Simulation summary

| crystal | experimental value | theory | lattice parameter a [angstrom] |
|---|---|---|---|
| magnesium aluminate spinel | a = 8.08 Å (spinel, 299 K, X-ray diffraction) | hybrid DFT (HSE06) | 8.078 |